crystal, space group, case, functional, remark, result
C1 Si1, Pmm2, "substitutional nitrogen on the carbon site (N_C) (next to 4 C), biaxial ε_∥ = +2.4% on (010), doping level 1/16", GFN1-xTB (tight binding), -, DOS within ~0.4 eV of E_F 0.234 states/eV per atom
Sc2InN3, P21/m, "(100) surface, 11.1 Å film", GGA-PBEsol, -, E_surf 2.50 J m⁻²
Ge1 Si1 W1(010), Pmmn, d_slab = 4.0 Å, revPBE, doubtful: it includes the strain energy of another functional's geometry, E_surf 1.73 J m⁻²
HfTaSi4, P21/m, -, PET-MAD-S 1.6 (machine-learned potential), -, cell volume per atom 15.3 Å^3/atom
C1 Ge3 Si4, Amm2, -, DFT-LDA, -, DOS within ~0.4 eV of E_F 0.145 states/eV per atom
Li, -, "slab cut parallel to the (0001) plane, approx. thickness 10 Å, Ag instead of the outermost Li", GGA-PBE, -, DOS within ~0.2 eV of E_F 0.359 states/eV per atom
Mo1 S1 Te1, R3m, "two-dimensional crystal, 1-layer slab", PBE+D3(BJ), -, average nearest-neighbor distance 2.519 angstrom; thickness between the outermost atoms 3.391 angstrom; cell length a 3.326 angstrom
rammelsbergite (NiAs2), Pnnm, "substitutional palladium on the nickel site (Pd_Ni), 1 out of 8", GGA-PBEsol, -, substitution energy E_sub 0.00 eV
Hf2 S3 Te3, Pm, "two-dimensional crystal, number of layers: 2", DFT-LDA, doubtful, DOS within ~0.2 eV of E_F 0.166 states/eV per atom
As1 P3 Th4, Im-3m, -, PET-MAD-S 1.6 (machine-learned potential), -, heat of formation -1.23 eV/atom
BiSbSe3, Cm, -, CHGNet 0.3.0+D3(BJ) (machine-learned potential), -, cell volume per atom 25.9 Å^3/atom
C5 Si4 Sn1, Cm, "substitutional boron on the carbon site (B_C) (site 3 of 5), 1 out of 15", GGA-PBEsol, -, substitution energy E_sub 1.26 eV
H4 Na2 Pd1, I4/mmm, -, r²SCAN, -, theoretical VBM–CBM gap 2.52 eV
Mo3 W1(010), Cmmm, d_slab = 6.7 Å, PET-MAD-S 1.6 (machine-learned potential), -, E_surf 3.14 J m⁻²
Al2 As1 Ga4 P5, Cm, "substitutional tin on the gallium site (Sn_Ga) (site 1 of 4), 8.33% Sn-doped", GGA-PBEsol, -, cell length a 14.39 angstrom; b-axis lattice constant 3.884 angstrom; lattice parameter c 9.306 angstrom; average distance from the impurity site to the 4 nearest atoms 2.538 angstrom; relative change in mean atomic volume 1.602 %
S1 Se1 Tl2, Ima2, -, r²SCAN, -, theoretical VBM–CBM gap 0.60 eV